Simulation summary

Within r2SCAN+rVV10, Rb₂AcScS₄ (No. 10) is found to have an atomic volume of 28.4 Å³/atom.